{"formula": "ferroelectric orthorhombic HfO2", "case": "Va(O), 4-fold Hf-coordinated O site, mean distance 2.18 Å, total magnetic moment 0 μB for q = +2 and 1 μB for q = +1, metastable configuration for q = +1", "xc": "DD-r2SCAN", "remark": "such values missed their lab check", "vertical emission energy if radiative (electron capture at charge +2) [eV]": 1.19, "vertical photoionization energy (electron release from charge +1) [eV]": 4.16, "vertical emission energy if radiative (hole capture at charge +1) [eV]": 2.71, "vertical photoionization energy (hole release from charge +2) [eV]": 5.69}
{"formula": "clean Ru(0001)", "case": "reaction Hacac → acac* + H* (by O-H scission; Hacac = acetylacetone (enol)), 1.01 nm² supercell, gas pressure 10 Pa", "xc": "transition-state theory on rev-vdW-DF2//r2SCAN+rVV10", "remark": "this method missed its lab check on sticking probabilities; with estimated vibrations", "log10 of the rate constant of the reaction from the adsorbed state in s⁻¹ (250 °C)": 4.7}
{"formula": "InGaZnO4 in the amorphous phase", "case": "O atom (bonded to 1 In, 1 Ga and 2 Zn; 3.04 Å from the defect) at an O vacancy (charge 0; the missing O was bonded to 1 In and 3 Zn; nearest metals Zn at 1.7 Å, Zn at 1.9 Å, In at 2.0 Å, Zn at 2.5 Å and Ga at 3.5 Å)", "xc": "DFT-r2SCAN", "remark": "such values missed their lab check; a learned potential made the glass; it may ionize in a larger cell", "quadrupole coupling C_Q of ¹⁷O [MHz]": -2.62, "field-gradient asymmetry η": 0.67}
{"formula": "OH-terminated α-cristobalite SiO2(101) bearing 4.9 single Si–OH groups per square nanometer", "case": "Hf atom (in Cl3H3HfO4Ta; bonded to 2 O and 3 Cl, and to O of the surface) of the adsorbed product of the step Ta-O-H* + HfCl4 → Ta-O-HfCl3* + HCl (earlier: TaCl5 binds at O-H and loses Cl as HCl, then H2O replaces the grafted group's Cl with OH, releasing HCl (four times)), coverage 0.61 × 10¹⁴ cm⁻²", "xc": "PBEsol ΔSCF on r2SCAN+rVV10 geometries", "remark": "its lab check passed, but had no case like this; its calibration, in a metal, may not carry over; the product may have lower forms; less sure for a transition metal in a compound", "core-level Hf 4f7/2 binding energy (from the vacuum level of the adsorbate-free surface, calibrated to one measured line) [eV]": 22.46}
{"formula": "Σ67 (337)[1-10] symmetric tilt grain boundary in diamond-cubic Si", "xc": "DFT-r2SCAN", "remark": "not checked against measurements; a lower structure may exist; may depend on the cell's size", "grain boundary energy [J/m²]": 0.634, "excess volume per area [Å]": 0.40}
{"formula": "the reaction SiI(CH3)2* → Si(CH3)2* + I* on Cu(111)", "xc": "harmonic transition-state theory on RPBE//rev-vdW-DF2", "remark": "an adsorbate has partly split", "log10 of the forward rate constant in s⁻¹ (200 °C)": 13.0, "log10 of the forward rate constant in s⁻¹ (300 °C)": 12.9, "log10 of the forward rate constant in s⁻¹ (400 °C)": 12.9}
{"formula": "adsorption structure of H2S on bare, non-hydroxylated α-Al2O3(0001)", "case": "coverage 0.73 per nm², reacted: split into SH (on Al) and H (on O), 1 S-H bond opened", "xc": "rev-vdW-DF2//r2SCAN+rVV10", "remark": "not checked against measurements; other products may be lower", "reactive adsorption energy from the gas (negative if exothermic) [eV]": -1.48}
{"formula": "gaseous TaCl4(NEt2)", "case": "name: tetrachloro(diethylamido)tantalum", "xc": "binary-encounter-Bethe (BEB) theory on Hartree-Fock orbitals with an ωB97M-V threshold", "remark": "not checked against measurements; Hartree-Fock's electronic state may differ from DFT's", "electron-impact ionization rate coefficient (Maxwellian electrons, kT = 2 eV) [m³/s]": 4e-16, "electron-impact ionization rate coefficient (Maxwellian electrons, kT = 3 eV) [m³/s]": 4e-15, "electron-impact ionization rate coefficient (Maxwellian electrons, kT = 5 eV) [m³/s]": 3.1e-14, "electron-impact ionization rate coefficient (Maxwellian electrons, kT = 10 eV) [m³/s]": 1.8e-13}